Relaxed structures from a DFT study of O on As's site next to Te on As's site in GaAs (F-43m)

They can include metastable forms, forms that only their symmetry keeps from distorting, and reference structures, such as a clean host or a free molecule. Many lattices were held, and may come from another functional. Learned potentials proposed many of the starting structures, and made any amorphous part.

A supercell with the defect (106 As, 108 Ga, 1 O and 1 Te atoms, charge +1, net moment 1 μB), relaxed in HSE06:
216
Lattice="0 0 -17.0037 17.0042 0 0 0 -17.0043 0" pbc="T T T"
Ga 5.715 -16.988 -16.985
Ga 11.343 -16.993 -16.997
Ga 8.512 -14.157 -17.001
Ga 14.163 -14.152 -17
Ga 3.252 -3.093 -16.995
Ga 8.537 -2.817 -16.973
Ga 16.916 -16.914 -16.889
As 4.261 -6.994 -15.673
As 1.524 -4.282 -15.664
As 1.442 -15.568 -15.567
As 7.106 -15.566 -15.57
As 12.762 -15.581 -15.583
As 4.255 -12.747 -15.586
As 9.922 -12.739 -15.584
As 15.595 -12.745 -15.589
As 1.429 -9.904 -15.593
As 7.078 -9.904 -15.595
As 12.755 -9.911 -15.589
As 9.914 -7.077 -15.591
As 15.602 -7.078 -15.593
As 12.756 -4.252 -15.585
As 7.102 -4.221 -15.576
As 4.318 -1.421 -15.575
As 9.945 -1.401 -15.567
As 15.576 -1.441 -15.568
Ga 8.518 -16.994 -14.156
Ga 14.164 -17.002 -14.15
Ga 0.001 -14.153 -14.155
Ga 5.672 -14.16 -14.164
Ga 11.34 -14.161 -14.166
Ga 2.84 -11.323 -14.173
Ga 8.5 -11.323 -14.171
Ga 14.169 -11.332 -14.171
Ga 0.006 -8.502 -14.172
Ga 11.334 -8.498 -14.174
Ga 5.669 -8.447 -14.222
Ga 2.851 -5.69 -14.159
Ga 8.503 -5.671 -14.169
Ga 14.183 -5.668 -14.175
Ga 0.077 -2.84 -14.218
Ga 11.347 -2.835 -14.159
Ga 2.838 -0.025 -14.171
Ga 5.717 -2.821 -14.125
As 4.259 -15.6 -12.766
As 15.593 -15.586 -12.751
As 1.429 -12.745 -12.752
As 7.087 -12.742 -12.751
As 12.756 -12.749 -12.752
As 4.262 -9.886 -12.784
As 9.919 -9.914 -12.753
As 15.589 -9.917 -12.758
As 1.422 -7.089 -12.752
As 7.082 -7.078 -12.758
As 12.755 -7.079 -12.761
As 4.264 -4.25 -12.754
As 9.917 -4.248 -12.755
As 15.628 -4.246 -12.791
As 1.432 -1.428 -12.752
As 9.928 -15.577 -12.741
As 7.113 -1.399 -12.722
As 12.758 -1.419 -12.738
Ga 5.672 -16.999 -11.322
Ga 2.841 -14.178 -11.343
Ga 8.502 -14.164 -11.328
Ga 14.17 -14.169 -11.334
Ga 0 -11.336 -11.34
Ga 5.668 -11.318 -11.346
Ga 11.335 -11.334 -11.336
Ga 2.843 -8.503 -11.338
Ga 8.499 -8.5 -11.338
Ga 14.167 -8.502 -11.344
Ga 0.007 -5.667 -11.342
Ga 5.673 -5.667 -11.331
Ga 11.333 -5.669 -11.341
Ga 2.849 -2.844 -11.33
Ga 8.514 -2.837 -11.319
Ga 14.194 -2.841 -11.347
Ga 0.004 -0.005 -11.337
Ga 11.337 0 -11.323
As 1.425 -15.594 -9.923
As 7.086 -15.585 -9.906
As 12.755 -15.586 -9.916
As 4.26 -12.762 -9.927
As 9.919 -12.75 -9.916
As 15.588 -12.754 -9.921
As 1.421 -9.923 -9.931
As 7.083 -9.914 -9.917
As 12.752 -9.918 -9.921
As 4.254 -7.085 -9.918
As 9.915 -7.081 -9.92
As 15.585 -7.084 -9.933
As 1.421 -4.253 -9.92
As 7.087 -4.252 -9.914
As 12.748 -4.247 -9.929
As 4.255 -1.419 -9.915
As 9.92 -1.417 -9.904
As 15.595 -1.421 -9.919
Ga 0.001 -14.177 -8.511
Ga 5.668 -14.181 -8.482
Ga 11.334 -14.171 -8.5
Ga 2.838 -11.343 -8.517
Ga 8.498 -11.336 -8.501
Ga 14.166 -11.34 -8.506
Ga 5.668 -8.498 -8.496
Ga 11.329 -8.504 -8.507
Ga 16.998 -8.512 -8.52
Ga 2.835 -5.672 -8.502
Ga 8.499 -5.67 -8.492
Ga 14.158 -5.674 -8.518
Ga 0.004 -2.842 -8.502
Ga 5.665 -2.843 -8.496
Ga 11.321 -2.843 -8.487
Ga 2.842 -0.002 -8.498
Ga 8.5 -0.004 -8.489
Ga 14.169 -0.006 -8.505
As 4.261 -15.622 -7.051
As 9.916 -15.587 -7.08
As 15.586 -15.59 -7.088
As 1.417 -12.756 -7.101
As 7.082 -12.752 -7.079
As 12.751 -12.755 -7.085
As 4.249 -9.926 -7.095
As 9.914 -9.919 -7.085
As 15.582 -9.923 -7.093
As 1.412 -7.103 -7.106
As 7.08 -7.078 -7.073
As 12.743 -7.085 -7.092
As 4.249 -4.257 -7.077
As 15.574 -4.257 -7.102
As 9.885 -4.248 -7.051
As 1.428 -1.424 -7.084
As 7.082 -1.434 -7.073
As 12.743 -1.418 -7.089
Ga 2.845 -14.158 -5.685
Ga 8.495 -14.175 -5.664
Ga 14.165 -14.177 -5.67
Ga 5.668 -11.327 -5.666
Ga 11.327 -11.342 -5.669
Ga 16.999 -11.346 -5.68
Ga 2.819 -8.518 -5.682
Ga 8.499 -8.5 -5.667
Ga 14.154 -8.512 -5.678
Ga 11.329 -5.67 -5.669
Ga 16.978 -5.706 -5.708
Ga 2.828 -2.845 -5.661
Ga 14.153 -2.844 -5.686
Ga 0.007 -0.006 -5.687
Ga 11.325 -0.008 -5.666
Ga 5.654 -5.677 -5.65
Ga 8.446 -2.844 -5.606
Ga 5.679 -0.06 -5.619
As 1.409 -15.567 -4.274
As 12.744 -15.59 -4.251
As 4.254 -12.751 -4.251
As 15.581 -12.759 -4.254
As 1.409 -9.933 -4.264
As 12.74 -9.925 -4.252
As 4.226 -7.093 -4.261
As 9.917 -7.085 -4.25
As 15.573 -7.099 -4.262
As 1.409 -4.302 -4.296
As 12.75 -4.254 -4.252
As 15.565 -1.405 -4.276
As 7.081 -15.599 -4.239
As 9.908 -12.753 -4.247
As 7.079 -9.905 -4.245
As 6.998 -4.261 -4.152
As 4.28 -1.532 -4.161
As 9.909 -1.427 -4.242
Ga 16.888 -2.97 -2.967
Ga 2.957 -16.898 -2.95
Ga 16.99 -8.523 -2.856
Ga 0.008 -14.153 -2.832
Ga 5.687 -14.151 -2.833
Ga 11.322 -14.175 -2.832
Ga 2.839 -11.329 -2.841
Ga 8.5 -11.322 -2.834
Ga 14.159 -11.343 -2.836
Ga 5.653 -8.485 -2.841
Ga 11.326 -8.506 -2.833
Ga 2.845 -5.657 -2.821
Ga 8.504 -5.671 -2.834
Ga 14.15 -5.693 -2.842
Ga 11.332 -2.843 -2.831
Ga 8.493 -0.016 -2.831
Ga 14.153 -0.006 -2.833
Ga 5.583 -2.973 -2.55
As 4.285 -15.568 -1.399
As 9.907 -15.597 -1.412
As 15.581 -15.578 -1.433
As 1.421 -12.74 -1.418
As 7.094 -12.74 -1.413
As 12.732 -12.747 -1.416
As 4.251 -9.913 -1.421
As 9.884 -9.884 -1.41
As 15.578 -9.927 -1.422
As 1.412 -7.106 -1.448
As 12.743 -7.095 -1.415
As 7.013 -7.002 -1.425
As 15.566 -4.285 -1.408
As 9.917 -4.25 -1.412
Te 1.51 -1.515 -1.401
As 7.091 -1.433 -1.381
As 12.747 -1.417 -1.416
O 4.657 -3.966 -1.054
Ga 5.617 -5.447 -0.088
Ga 2.84 -14.15 -0.007
Ga 0.004 -11.322 0
Ga 5.667 -11.327 -0.005
Ga 11.319 -11.309 -0.001
Ga 2.838 -8.485 -0.014
Ga 14.177 -8.499 -0.003
Ga 8.452 -8.447 -0.002
Ga 0.029 -5.695 -0.023
Ga 11.336 -5.666 0
Ga 14.157 -2.837 -0.009
